Relaxed structures from a DFT study of an adatom of Ni on free-standing monolayer SnS (puckered)

They can include metastable forms and reference structures, such as a clean host or a free molecule. Learned potentials proposed many of the starting structures, and made any amorphous part.

A slab (NiS50Sn50, charge +2), relaxed in r2SCAN+rVV10:
101
Lattice="19.7938 0 0 0 21.7673 0 0 0 19" pbc="T T F"
Sn -0.001 0.095 7.799
Sn 4.111 0.112 7.798
Sn 15.682 0.112 7.798
Sn 7.981 0.052 7.919
Sn 11.812 0.052 7.919
S 2.061 20.084 7.922
S 17.731 20.084 7.923
Sn 3.994 17.318 7.959
Sn 7.932 17.33 8.02
Sn 11.861 17.331 8.02
Sn 15.8 17.318 7.96
Sn 0.001 4.407 8.069
Sn 3.926 4.411 8.062
Sn 7.907 4.421 8.086
Sn 11.887 4.421 8.086
Sn 15.867 4.412 8.061
Sn 0 8.72 8.167
Sn 3.934 8.717 8.183
Sn 7.915 8.668 8.216
Sn 11.878 8.668 8.216
Sn 15.86 8.716 8.183
Sn 3.973 12.987 8.177
Sn 7.923 12.979 8.176
Sn 11.872 12.978 8.176
Sn 15.82 12.988 8.177
Sn 0 13.056 8.183
Sn 0 17.434 8.151
S 6.01 20.101 8.335
S 13.783 20.101 8.335
S 1.965 2.612 8.443
S 5.88 2.621 8.449
S 13.914 2.621 8.449
S 17.829 2.613 8.442
S 9.897 20.064 8.414
S 9.897 2.718 8.487
S 9.897 15.605 8.533
S 2.005 15.671 8.521
S 17.789 15.671 8.522
S 9.897 6.832 8.625
S 1.964 6.956 8.597
S 5.918 6.959 8.606
S 13.875 6.959 8.606
S 17.83 6.956 8.597
S 5.964 11.223 8.633
S 13.83 11.223 8.634
S 1.967 11.304 8.644
S 17.826 11.304 8.644
S 5.932 15.642 8.559
S 13.862 15.643 8.559
S 9.897 11.268 8.666
S 3.855 0.275 10.414
S 15.938 0.275 10.413
S 0 0.382 10.438
Sn 2.338 19.875 10.384
Sn 17.456 19.878 10.386
S 7.93 0.51 10.477
S 11.864 0.51 10.477
S 7.937 17.888 10.531
S 11.856 17.886 10.531
S 3.996 18.046 10.494
S 15.799 18.048 10.494
S 0 4.705 10.629
S 3.919 4.743 10.62
S 15.875 4.743 10.619
S 7.827 4.677 10.67
S 11.967 4.677 10.67
S 0 9.112 10.715
S 3.941 9.104 10.734
S 15.852 9.104 10.734
S 3.971 13.473 10.698
S 7.912 13.488 10.71
S 11.882 13.49 10.71
S 15.823 13.473 10.699
S 0 13.598 10.711
S 0.002 17.898 10.686
S 7.937 9.041 10.763
S 11.857 9.041 10.763
Sn 6.089 19.731 10.898
Sn 13.702 19.73 10.898
Sn 2.017 2.162 10.961
Sn 9.897 2.21 11.015
Sn 17.777 2.162 10.959
Sn 6.04 2.278 10.959
Sn 13.753 2.279 10.958
Sn 9.897 19.611 10.959
Ni 0 20.057 10.971
Sn 9.896 6.416 11.138
Sn 1.948 6.48 11.122
Sn 5.873 6.492 11.133
Sn 13.92 6.491 11.133
Sn 17.846 6.481 11.122
Sn 5.944 15.189 11.105
Sn 9.896 15.235 11.088
Sn 13.851 15.19 11.105
Sn 2.005 15.307 11.081
Sn 17.789 15.307 11.081
Sn 5.938 10.814 11.173
Sn 9.897 10.794 11.202
Sn 13.855 10.814 11.174
Sn 1.97 10.854 11.179
Sn 17.824 10.853 11.179

A slab (NiS50Sn50, charge +2), relaxed in r2SCAN+rVV10:
101
Lattice="19.7938 0 0 0 21.7673 0 0 0 19" pbc="T T F"
Sn 0.132 4.473 7.843
Sn 15.705 4.473 7.844
S 17.816 2.718 7.907
Sn 0.13 21.761 7.91
Sn 15.708 21.762 7.909
Sn 4.032 4.408 8.024
Sn 7.918 4.351 8.019
Sn 11.805 4.407 8.023
Sn 0.01 17.397 8.048
Sn 15.827 17.396 8.047
S 17.815 20.047 8.024
Sn 4.035 21.726 7.978
Sn 7.918 21.709 8.031
Sn 11.802 21.725 7.977
Sn 3.975 8.734 8.124
Sn 11.861 8.734 8.124
Sn 0.002 8.762 8.066
Sn 7.918 8.795 8.122
Sn 15.834 8.762 8.065
Sn 0.001 13.057 8.132
Sn 15.836 13.057 8.132
Sn 7.919 17.3 8.104
Sn 3.991 17.356 8.118
Sn 11.846 17.357 8.118
Sn 7.918 13.029 8.234
Sn 3.924 13.063 8.18
Sn 11.913 13.062 8.179
S 2.025 2.688 8.396
S 13.811 2.687 8.395
S 17.815 6.988 8.421
S 2.058 19.978 8.411
S 13.78 19.98 8.41
S 5.944 2.637 8.474
S 9.892 2.637 8.473
S 1.929 6.941 8.506
S 13.908 6.94 8.506
S 17.816 15.689 8.544
S 5.959 19.982 8.497
S 9.878 19.982 8.497
S 5.972 7.047 8.554
S 9.865 7.047 8.554
S 1.965 11.302 8.606
S 5.851 11.28 8.635
S 9.986 11.279 8.635
S 13.872 11.302 8.606
S 17.816 11.319 8.559
S 5.97 15.546 8.591
S 9.868 15.547 8.591
S 1.946 15.698 8.605
S 13.891 15.697 8.605
Sn 17.815 2.821 10.366
S 0.142 0.348 10.499
S 15.698 0.352 10.498
S 3.948 0.462 10.509
S 11.888 0.462 10.508
S 15.993 4.598 10.464
S 19.638 4.599 10.463
Sn 17.815 19.714 10.503
S 7.918 0.439 10.564
S 7.918 4.762 10.57
S 3.995 4.867 10.582
S 11.842 4.867 10.581
S 15.874 9.118 10.623
S 19.757 9.118 10.624
S 3.982 17.824 10.629
S 7.919 17.814 10.63
S 11.856 17.825 10.629
S 15.917 18.067 10.586
S 19.713 18.068 10.587
S 3.854 9.015 10.705
S 11.983 9.016 10.705
S 7.918 9.207 10.693
S 3.909 13.516 10.728
S 11.927 13.515 10.728
S 15.851 13.49 10.674
S 19.78 13.49 10.674
S 7.919 13.37 10.782
Ni 17.817 0.426 10.903
Sn 2.026 2.254 10.944
Sn 13.808 2.255 10.943
Sn 17.815 6.586 10.937
Sn 5.956 2.158 11.009
Sn 9.881 2.158 11.009
Sn 2.183 6.732 11.026
Sn 13.654 6.733 11.025
Sn 5.948 19.552 11.048
Sn 9.889 19.553 11.048
Sn 2.021 19.727 10.991
Sn 13.816 19.728 10.991
Sn 6.011 6.516 11.08
Sn 9.826 6.516 11.08
Sn 1.919 10.857 11.129
Sn 13.918 10.857 11.129
Sn 17.815 10.893 11.098
Sn 1.962 15.242 11.139
Sn 5.932 15.219 11.138
Sn 9.905 15.218 11.138
Sn 13.875 15.24 11.139
Sn 17.815 15.232 11.085
Sn 5.928 10.881 11.157
Sn 9.908 10.882 11.157

A slab (NiS50Sn50, charge +2, net moment 2 μB), relaxed in r2SCAN+rVV10:
101
Lattice="19.7938 0 0 0 21.7673 0 0 0 19" pbc="T T F"
Sn 0.055 4.443 7.892
Sn 15.778 4.443 7.892
Sn 4.011 0.003 7.959
Sn 11.823 0.002 7.957
Sn 7.917 4.342 7.974
Sn 3.996 4.381 7.978
Sn 11.838 4.38 7.978
Sn 3.973 8.693 8.016
Sn 7.917 8.715 8.023
Sn 11.86 8.694 8.017
Sn 0.019 8.756 7.96
Sn 15.814 8.756 7.96
Sn 0.01 13.036 8.001
Sn 3.961 13.032 8.044
Sn 11.873 13.033 8.044
Sn 15.823 13.037 8.001
Sn 7.916 17.341 8.019
Sn 0.015 17.354 7.965
Sn 3.986 17.362 8.018
Sn 11.845 17.36 8.017
Sn 15.818 17.354 7.964
Sn 7.917 21.737 7.979
Sn 15.764 21.748 7.95
Sn 0.07 21.751 7.952
Sn 7.916 12.996 8.082
S 17.814 20.013 8.175
S 17.813 2.7 8.287
S 2.015 20.008 8.35
S 13.817 20.005 8.347
S 5.935 2.625 8.436
S 9.898 2.624 8.436
S 1.973 2.668 8.399
S 13.86 2.668 8.398
S 1.949 6.941 8.441
S 13.884 6.942 8.441
S 17.814 7.024 8.368
S 17.813 11.302 8.433
S 17.813 15.651 8.437
S 5.938 20.017 8.438
S 9.895 20.017 8.437
S 5.949 6.976 8.472
S 9.885 6.976 8.472
S 1.982 11.294 8.477
S 5.901 11.261 8.513
S 9.931 11.262 8.513
S 13.851 11.294 8.477
S 5.952 15.602 8.489
S 9.879 15.601 8.489
S 1.972 15.654 8.48
S 13.861 15.654 8.479
S 0.111 0.387 10.522
S 7.917 0.433 10.519
S 15.721 0.385 10.519
S 3.937 0.472 10.5
S 11.896 0.471 10.499
S 3.962 4.822 10.532
S 7.917 4.762 10.524
S 11.872 4.822 10.532
S 15.92 4.807 10.482
S 19.707 4.809 10.483
S 15.853 9.137 10.515
S 19.774 9.135 10.515
S 15.839 13.461 10.545
S 19.788 13.461 10.545
S 3.961 17.839 10.542
S 11.873 17.838 10.541
S 15.859 17.918 10.515
S 19.767 17.92 10.516
S 3.901 9.057 10.579
S 7.916 9.133 10.581
S 11.931 9.058 10.579
S 7.916 13.413 10.625
S 3.94 13.474 10.59
S 11.892 13.474 10.59
S 7.916 17.832 10.55
Sn 17.813 19.539 10.651
Sn 17.815 3.006 10.768
Sn 2.053 2.286 10.935
Sn 13.781 2.284 10.934
Sn 17.814 6.778 10.905
Sn 2.015 19.657 10.903
Sn 13.819 19.657 10.9
Sn 5.961 2.162 10.972
Sn 9.874 2.162 10.972
Sn 5.985 6.508 11.006
Sn 9.849 6.509 11.006
Sn 2.118 6.673 10.971
Sn 13.718 6.67 10.971
Sn 5.931 10.835 11.042
Sn 9.903 10.835 11.043
Sn 1.964 10.872 11.009
Sn 13.869 10.873 11.009
Sn 17.814 10.915 10.974
Sn 1.981 15.198 11.015
Sn 5.942 15.195 11.03
Sn 9.889 15.195 11.03
Sn 13.851 15.198 11.015
Sn 17.813 15.19 10.978
Sn 5.945 19.564 10.98
Sn 9.888 19.563 10.979
Ni 17.813 0.379 11.108

A slab (NiS50Sn50, charge +2, net moment 2 μB), relaxed in r2SCAN+rVV10:
101
Lattice="19.7938 0 0 0 21.7673 0 0 0 19" pbc="T T F"
Sn 4.091 0.083 7.822
Sn 15.7 0.09 7.814
Sn 7.97 0.032 7.864
Sn 11.814 0.04 7.862
Sn 0.004 0.074 7.915
Sn 7.913 4.395 7.946
Sn 11.876 4.392 7.946
Sn 7.937 17.344 7.92
Sn 11.859 17.345 7.919
Sn 4.002 17.396 7.929
Sn 15.791 17.407 7.929
Sn 0.004 4.378 7.969
Sn 3.954 4.377 7.954
Sn 15.843 4.38 7.95
Sn 0.001 8.692 7.997
Sn 3.935 8.69 7.999
Sn 7.91 8.663 8.008
Sn 11.889 8.664 8.006
Sn 15.86 8.689 7.999
Sn 3.954 13.021 8.015
Sn 7.916 12.99 7.989
Sn 11.883 12.992 7.989
Sn 15.845 13.025 8.017
Sn -0.001 13.059 8.027
Sn 0.003 17.504 8.098
S 2.071 20.098 8.198
S 17.727 20.099 8.183
S 9.896 20.046 8.347
S 6.006 20.077 8.333
S 13.783 20.089 8.327
S 1.969 2.584 8.377
S 5.922 2.626 8.384
S 13.876 2.622 8.381
S 17.828 2.587 8.37
S 9.893 2.687 8.39
S 1.965 6.933 8.439
S 5.907 6.94 8.438
S 9.903 6.904 8.443
S 13.888 6.936 8.436
S 17.83 6.933 8.437
S 5.924 11.271 8.449
S 9.9 11.265 8.448
S 13.877 11.276 8.449
S 9.899 15.609 8.401
S 5.936 15.653 8.428
S 13.863 15.659 8.43
S 1.977 15.751 8.434
S 17.816 15.764 8.438
S 1.959 11.315 8.463
S 17.834 11.311 8.464
S 3.973 0.409 10.414
S 15.827 0.406 10.41
S 7.947 0.489 10.417
S 11.839 0.498 10.416
S 0.001 0.444 10.511
S -0.001 4.731 10.52
S 3.924 4.741 10.507
S 11.92 4.746 10.511
S 15.873 4.74 10.504
S 7.879 4.755 10.51
S 0.001 9.103 10.541
S 3.937 9.107 10.543
S 7.913 9.076 10.549
S 11.888 9.077 10.548
S 15.857 9.105 10.543
S 7.917 13.453 10.529
S 11.884 13.457 10.53
S 7.962 17.842 10.452
S 11.832 17.846 10.45
S 4.081 17.957 10.487
S 15.717 17.981 10.485
S 3.944 13.495 10.551
S 15.853 13.499 10.553
S -0.002 13.564 10.562
S 0.033 18.003 10.633
Sn 2.453 19.859 10.67
Sn 17.323 19.898 10.652
Sn 6.042 2.232 10.909
Sn 9.889 2.226 10.925
Sn 2.084 2.261 10.904
Sn 13.731 2.253 10.905
Sn 17.721 2.271 10.897
Sn 9.898 15.188 10.949
Sn 9.895 19.592 10.888
Sn 6.136 19.665 10.881
Sn 13.652 19.677 10.877
Sn 1.963 6.509 10.974
Sn 5.911 6.508 10.973
Sn 9.896 6.483 10.976
Sn 13.886 6.509 10.97
Sn 17.833 6.511 10.973
Sn 1.97 10.847 10.998
Sn 5.931 10.827 10.987
Sn 9.901 10.813 10.987
Sn 13.867 10.828 10.987
Sn 17.824 10.846 10.998
Sn 5.961 15.179 10.967
Sn 13.836 15.185 10.968
Sn 1.993 15.27 10.962
Sn 17.803 15.274 10.964
Ni 19.78 20.109 11.186

A slab (NiS50Sn50), relaxed in r2SCAN+rVV10:
101
Lattice="19.7938 0 0 0 21.7673 0 0 0 19" pbc="T T F"
Sn 7.915 13.045 7.95
Sn 3.942 4.337 7.994
Sn 7.917 4.345 7.977
Sn 11.893 4.337 7.988
Sn 0.005 4.392 7.963
Sn 15.824 4.394 7.956
Sn 0.011 8.729 7.962
Sn 3.972 8.713 7.96
Sn 7.917 8.702 7.959
Sn 11.859 8.718 7.952
Sn 15.823 8.731 7.958
Sn 0.002 13.069 7.97
Sn 3.959 13.054 7.962
Sn 11.874 13.055 7.958
Sn 15.834 13.07 7.968
Sn 0.007 17.415 7.988
Sn 3.967 17.383 7.966
Sn 7.917 17.373 7.954
Sn 11.867 17.385 7.964
Sn 15.831 17.416 7.986
Sn 3.952 21.757 8
Sn 7.916 21.761 7.984
Sn 11.882 21.755 7.993
Sn 15.858 21.703 8.083
Sn 19.772 21.713 8.106
S 1.947 2.62 8.446
S 5.933 2.619 8.425
S 9.903 2.619 8.419
S 13.887 2.62 8.438
S 1.984 6.987 8.406
S 5.937 6.969 8.398
S 9.898 6.97 8.396
S 13.846 6.993 8.401
S 17.814 6.992 8.387
S 1.97 11.323 8.399
S 5.931 11.308 8.393
S 9.9 11.311 8.391
S 13.866 11.325 8.395
S 17.815 11.329 8.397
S 5.953 15.633 8.383
S 9.882 15.632 8.382
S 1.99 15.654 8.415
S 13.845 15.655 8.408
S 17.816 15.688 8.423
S 17.816 19.885 8.431
S 2.005 19.991 8.424
S 5.938 20.033 8.413
S 9.896 20.033 8.409
S 13.83 19.988 8.416
S 17.809 2.717 8.476
S 7.92 0.441 10.515
S 3.957 0.451 10.533
S 11.884 0.452 10.526
S 3.96 4.811 10.519
S 7.92 4.801 10.505
S 11.876 4.81 10.513
S 0.001 4.855 10.504
S 15.824 4.864 10.495
S 7.918 9.146 10.488
S 3.957 9.15 10.494
S 11.876 9.157 10.486
S 15.838 9.157 10.491
S 19.79 9.155 10.495
S 0.001 13.494 10.503
S 3.967 13.477 10.495
S 7.917 13.469 10.48
S 11.87 13.477 10.49
S 15.834 13.496 10.502
S 0.049 17.821 10.535
S 3.998 17.805 10.487
S 7.92 17.82 10.484
S 11.841 17.807 10.485
S 15.786 17.819 10.532
S 0.146 0.284 10.642
S 15.705 0.289 10.617
Ni 17.821 0.252 10.887
Sn 9.89 2.172 10.948
Sn 5.95 6.539 10.931
Sn 9.889 6.54 10.928
Sn 2.024 6.586 10.937
Sn 13.807 6.589 10.933
Sn 17.811 6.642 10.918
Sn 1.987 10.893 10.928
Sn 5.946 10.887 10.925
Sn 9.888 10.891 10.923
Sn 13.847 10.895 10.924
Sn 17.814 10.902 10.926
Sn 1.998 15.222 10.943
Sn 5.943 15.219 10.92
Sn 9.892 15.217 10.918
Sn 13.838 15.226 10.936
Sn 17.815 15.217 10.946
Sn 5.942 19.542 10.934
Sn 9.894 19.544 10.931
Sn 1.998 2.193 10.976
Sn 5.95 2.171 10.953
Sn 13.846 2.189 10.968
Sn 17.813 19.435 10.986
Sn 1.998 19.592 10.971
Sn 13.839 19.595 10.963
Sn 17.808 2.718 11.05

A slab (NiS50Sn50, charge +1, net moment 1 μB), relaxed in r2SCAN+rVV10:
101
Lattice="19.7938 0 0 0 21.7673 0 0 0 19" pbc="T T F"
Sn 0.068 4.426 7.935
Sn 15.767 4.426 7.934
Sn 7.918 4.344 8.042
Sn 3.987 4.367 8.043
Sn 11.848 4.368 8.043
Sn 0.015 8.754 8.015
Sn 15.82 8.753 8.015
Sn 7.918 17.333 8.05
Sn 0.012 17.397 8.031
Sn 15.824 17.397 8.032
Sn 0.057 21.74 8.032
Sn 3.992 21.737 8.023
Sn 7.918 21.739 8.046
Sn 11.845 21.738 8.024
Sn 15.779 21.74 8.034
Sn 3.973 8.708 8.068
Sn 7.917 8.735 8.065
Sn 11.862 8.709 8.068
Sn 7.917 13.019 8.111
Sn 0.007 13.06 8.053
Sn 3.954 13.051 8.081
Sn 11.882 13.051 8.081
Sn 15.829 13.061 8.054
Sn 3.982 17.37 8.06
Sn 11.853 17.37 8.06
S 17.815 2.705 8.276
S 17.814 19.987 8.258
S 17.814 7.015 8.408
S 2.028 19.98 8.441
S 13.808 19.98 8.443
S 5.938 2.624 8.491
S 9.898 2.623 8.491
S 1.983 2.658 8.466
S 13.852 2.66 8.467
S 1.954 6.954 8.477
S 5.952 6.995 8.507
S 9.883 6.996 8.507
S 13.88 6.954 8.476
S 1.975 11.311 8.511
S 5.898 11.283 8.536
S 9.937 11.283 8.536
S 13.861 11.312 8.511
S 17.814 11.319 8.475
S 5.958 15.592 8.506
S 9.878 15.592 8.506
S 1.971 15.666 8.514
S 13.864 15.666 8.514
S 17.815 15.677 8.485
S 5.948 20.009 8.486
S 9.888 20.01 8.486
S 15.913 4.79 10.516
S 19.714 4.789 10.518
S 0.142 0.327 10.589
S 15.695 0.328 10.591
S 3.953 0.447 10.558
S 7.918 0.434 10.581
S 11.881 0.447 10.559
S 3.971 4.833 10.584
S 7.917 4.784 10.58
S 11.865 4.835 10.584
S 3.908 9.086 10.62
S 11.927 9.086 10.62
S 15.854 9.144 10.561
S 19.775 9.143 10.561
S 7.918 9.158 10.613
S 7.918 13.424 10.646
S 3.939 13.486 10.621
S 11.896 13.486 10.621
S 15.843 13.486 10.591
S 19.787 13.486 10.59
S 3.981 17.81 10.579
S 7.917 17.809 10.579
S 11.856 17.81 10.579
S 15.854 17.915 10.577
S 19.776 17.915 10.577
Sn 17.813 2.888 10.78
Sn 17.815 19.571 10.771
Sn 17.813 6.702 10.938
Sn 2.009 2.194 11.002
Sn 5.952 2.157 11.021
Sn 9.884 2.159 11.022
Sn 13.826 2.194 11.002
Sn 5.974 6.531 11.04
Sn 9.861 6.531 11.039
Sn 2.076 6.62 11
Sn 13.758 6.623 10.999
Sn 1.961 10.88 11.039
Sn 13.874 10.88 11.039
Sn 17.815 10.913 11.01
Sn 1.983 15.223 11.045
Sn 5.94 15.209 11.047
Sn 9.895 15.21 11.047
Sn 13.852 15.223 11.044
Sn 17.815 15.222 11.019
Sn 5.941 19.535 11.02
Sn 9.895 19.534 11.02
Sn 1.998 19.652 11.003
Sn 13.838 19.651 11.004
Ni 17.815 0.371 11.066
Sn 5.927 10.861 11.064
Sn 9.907 10.862 11.064

A slab (NiS50Sn50, charge +2), relaxed in HSE06:
101
Lattice="19.8228 0 0 0 22.1929 0 0 0 19" pbc="T T F"
S 17.841 2.816 7.879
Sn 0.13 4.551 7.862
Sn 15.729 4.55 7.864
Sn 0.143 22.17 7.917
Sn 15.716 22.169 7.916
Sn 7.93 4.441 8.028
Sn 4.04 4.506 8.044
Sn 11.819 4.506 8.044
S 17.841 20.482 8.021
Sn 4.051 22.139 7.99
Sn 7.929 22.124 8.048
Sn 11.808 22.139 7.99
Sn 3.98 8.909 8.145
Sn 11.88 8.909 8.145
Sn 15.866 8.926 8.108
Sn 19.816 8.926 8.108
Sn 7.93 8.986 8.141
Sn 7.93 17.619 8.133
Sn -0.002 17.743 8.096
Sn 15.861 17.743 8.097
Sn 3.919 13.318 8.218
Sn 11.94 13.318 8.218
Sn 15.862 13.308 8.183
Sn 19.82 13.308 8.183
Sn 3.993 17.686 8.156
Sn 11.866 17.686 8.156
Sn 7.93 13.288 8.27
S 5.951 2.729 8.442
S 9.908 2.729 8.442
S 2.038 2.774 8.369
S 13.821 2.774 8.369
S 17.841 7.137 8.423
S 2.068 20.393 8.384
S 13.791 20.393 8.384
S 1.938 7.119 8.476
S 13.922 7.119 8.476
S 5.985 7.23 8.525
S 9.874 7.231 8.525
S 5.973 20.393 8.476
S 9.886 20.393 8.476
S 1.962 11.548 8.603
S 5.859 11.539 8.618
S 10.001 11.538 8.618
S 13.898 11.548 8.604
S 17.841 11.569 8.564
S 5.973 15.87 8.582
S 9.887 15.87 8.583
S 1.937 16.04 8.613
S 13.922 16.04 8.614
S 17.841 16.03 8.564
Sn 17.842 2.877 10.338
S 0.157 0.37 10.497
S 15.701 0.369 10.496
S 3.965 0.497 10.509
S 11.894 0.497 10.509
S 16.037 4.656 10.483
S 19.646 4.657 10.482
Sn 17.842 20.142 10.497
S 7.929 0.487 10.569
S 7.93 4.888 10.569
S 4.009 5.019 10.594
S 11.85 5.02 10.595
S 7.93 18.18 10.647
S 15.956 18.491 10.617
S 19.727 18.489 10.616
S 3.855 9.202 10.725
S 12.004 9.202 10.725
S 15.898 9.318 10.658
S 19.784 9.319 10.658
S 7.929 9.436 10.709
S 15.875 13.779 10.718
S 19.807 13.778 10.717
S 3.988 18.205 10.653
S 11.871 18.206 10.654
S 7.93 13.654 10.811
S 3.912 13.809 10.756
S 11.947 13.809 10.757
Ni 17.84 0.457 10.882
Sn 2.034 2.278 10.903
Sn 13.824 2.278 10.903
Sn 17.842 6.637 10.919
Sn 5.966 2.207 10.967
Sn 9.892 2.207 10.967
Sn 6.032 6.657 11.041
Sn 9.827 6.657 11.042
Sn 2.21 6.898 10.989
Sn 13.649 6.898 10.989
Sn 5.961 19.926 11.021
Sn 9.898 19.926 11.021
Sn 2.031 20.118 10.96
Sn 13.829 20.12 10.96
Sn 1.92 11.05 11.116
Sn 13.94 11.05 11.116
Sn 5.935 11.102 11.129
Sn 9.924 11.102 11.129
Sn 17.841 11.092 11.092
Sn 1.959 15.531 11.138
Sn 5.941 15.506 11.122
Sn 9.919 15.506 11.123
Sn 13.9 15.531 11.138
Sn 17.841 15.518 11.094

A slab (NiS50Sn50, charge +2, net moment 2 μB), relaxed in HSE06:
101
Lattice="19.8228 0 0 0 22.1929 0 0 0 19" pbc="T T F"
Sn 0.064 4.544 7.879
Sn 15.793 4.544 7.877
Sn 0.086 22.165 7.913
Sn 4.015 22.178 7.944
Sn 11.843 22.178 7.944
Sn 15.772 22.165 7.914
Sn 7.929 4.432 7.951
Sn 4.013 4.489 7.963
Sn 11.844 4.489 7.964
Sn 0.016 8.94 7.962
Sn 3.984 8.879 8.007
Sn 7.929 8.919 8.011
Sn 11.874 8.879 8.008
Sn 15.841 8.94 7.963
Sn 0.009 13.299 8.019
Sn 15.849 13.299 8.019
Sn 0.006 17.704 7.983
Sn 3.992 17.697 8.02
Sn 7.929 17.665 8.015
Sn 11.866 17.697 8.021
Sn 15.852 17.705 7.983
Sn 7.929 22.162 7.969
Sn 3.958 13.298 8.053
Sn 7.929 13.26 8.094
Sn 11.9 13.298 8.053
S 17.84 20.458 8.146
S 17.84 2.799 8.2
S 1.992 2.778 8.336
S 13.866 2.779 8.336
S 17.84 7.199 8.318
S 2.027 20.415 8.318
S 13.831 20.415 8.319
S 5.942 2.718 8.373
S 9.916 2.718 8.373
S 1.952 7.12 8.374
S 13.905 7.12 8.375
S 5.968 7.171 8.41
S 9.89 7.171 8.41
S 1.983 11.55 8.439
S 13.875 11.55 8.44
S 17.84 11.56 8.398
S 5.963 15.925 8.447
S 9.894 15.925 8.447
S 17.84 15.991 8.42
S 5.952 20.437 8.387
S 9.906 20.437 8.388
S 5.9 11.522 8.47
S 9.957 11.523 8.47
S 1.963 16.003 8.453
S 13.894 16.004 8.453
S 0.137 0.424 10.469
S 15.721 0.424 10.47
S 3.948 0.519 10.471
S 7.929 0.484 10.498
S 11.91 0.518 10.472
S 7.929 4.894 10.49
S 15.972 4.9 10.47
S 19.708 4.898 10.472
S 3.983 4.986 10.511
S 11.875 4.986 10.511
S 15.877 9.347 10.511
S 19.803 9.347 10.51
S 3.974 18.215 10.531
S 7.929 18.208 10.535
S 11.884 18.215 10.531
S 15.902 18.333 10.524
S 19.778 18.333 10.523
S 3.897 9.247 10.57
S 11.96 9.248 10.571
S 7.929 9.37 10.567
S 7.928 13.697 10.628
S 3.942 13.778 10.591
S 11.916 13.778 10.591
S 15.863 13.755 10.556
S 19.817 13.755 10.556
Sn 17.84 19.952 10.608
Sn 17.839 3.099 10.672
Sn 17.841 6.873 10.842
Sn 5.97 2.217 10.9
Sn 9.887 2.217 10.9
Sn 2.055 2.323 10.86
Sn 13.802 2.322 10.86
Sn 6.01 6.656 10.936
Sn 9.848 6.656 10.936
Sn 2.155 6.847 10.893
Sn 13.703 6.845 10.893
Sn 17.84 11.122 10.929
Sn 5.957 19.942 10.922
Sn 9.901 19.941 10.922
Sn 2.031 20.046 10.872
Sn 13.826 20.045 10.872
Sn 1.961 11.078 10.959
Sn 5.934 11.057 10.988
Sn 9.924 11.057 10.988
Sn 13.896 11.078 10.96
Sn 1.98 15.497 10.979
Sn 5.952 15.493 10.982
Sn 9.905 15.493 10.982
Sn 13.878 15.498 10.979
Sn 17.84 15.484 10.95
Ni 17.84 0.41 11.123

A slab (NiS50Sn50, charge +2, net moment 2 μB), relaxed in HSE06:
101
Lattice="19.8228 0 0 0 22.1929 0 0 0 19" pbc="T T F"
Sn 7.948 0.017 7.794
Sn 4.081 0.079 7.807
Sn 11.785 0.083 7.799
Sn 15.697 0.124 7.764
Sn 0.039 0.06 7.87
Sn 0.009 4.456 7.941
Sn 3.956 4.468 7.898
Sn 7.898 4.529 7.866
Sn 11.87 4.495 7.878
Sn 15.88 4.469 7.905
Sn 4.001 17.682 7.903
Sn 7.944 17.67 7.886
Sn 11.882 17.688 7.892
Sn 7.932 8.846 7.976
Sn -0.001 8.867 7.985
Sn 3.927 8.874 7.974
Sn 11.93 8.854 7.967
Sn 15.888 8.867 7.983
Sn 7.942 13.24 7.966
Sn 3.965 13.253 7.999
Sn 11.919 13.263 7.987
Sn 15.883 13.289 8.025
Sn 19.813 13.31 8.037
Sn 15.823 17.788 7.951
Sn 0.02 17.858 8.09
S 17.767 20.532 8.082
S 2.088 20.517 8.177
S 5.992 20.483 8.24
S 9.898 20.48 8.246
S 13.764 20.569 8.228
S 1.971 2.675 8.302
S 13.907 2.698 8.251
S 17.851 2.658 8.292
S 5.944 2.754 8.273
S 9.874 2.807 8.258
S 5.911 7.139 8.348
S 9.958 7.085 8.34
S 9.92 15.948 8.331
S 1.96 7.107 8.372
S 13.912 7.103 8.352
S 17.855 7.109 8.368
S 5.952 11.506 8.383
S 9.939 11.527 8.387
S 1.952 11.572 8.424
S 13.916 11.552 8.408
S 17.854 11.557 8.437
S 5.955 15.961 8.361
S 13.908 16.027 8.403
S 1.97 16.063 8.426
S 17.842 16.169 8.481
S 7.928 0.521 10.329
S 11.808 0.618 10.341
S 15.863 0.397 10.369
S 4.014 0.494 10.366
S 11.956 4.824 10.446
S 3.935 4.867 10.446
S 7.904 4.946 10.423
S 15.891 4.865 10.449
S 7.96 18.236 10.402
S 4.118 18.285 10.448
S 11.834 18.256 10.402
S 0.018 0.493 10.452
S 19.812 4.847 10.482
S 0 9.305 10.526
S 3.945 9.321 10.514
S 7.953 9.265 10.515
S 11.923 9.3 10.504
S 15.871 9.299 10.525
S 7.947 13.744 10.496
S 3.975 13.754 10.526
S 11.913 13.773 10.519
S 15.703 18.505 10.485
Sn 17.28 20.422 10.52
S 15.88 13.805 10.556
S 19.812 13.838 10.569
S 0.226 18.447 10.628
Sn 2.377 20.066 10.64
Sn 2.139 2.304 10.823
Sn 6.003 2.259 10.793
Sn 9.819 2.307 10.787
Sn 17.765 2.301 10.806
Sn 13.655 2.42 10.767
Sn 9.879 19.994 10.781
Sn 6.114 20.061 10.781
Sn 13.601 20.148 10.777
Sn 1.966 6.617 10.892
Sn 9.902 6.631 10.86
Sn 13.911 6.627 10.871
Sn 17.859 6.63 10.891
Sn 5.915 6.651 10.874
Sn 1.971 11.047 10.949
Sn 5.953 11.024 10.912
Sn 9.932 11.024 10.914
Sn 13.896 11.038 10.933
Sn 2.022 15.509 10.946
Sn 5.981 15.459 10.896
Sn 9.916 15.5 10.873
Sn 13.863 15.497 10.926
Sn 17.848 11.033 10.957
Sn 17.831 15.538 10.983
Ni 19.709 20.575 11.236
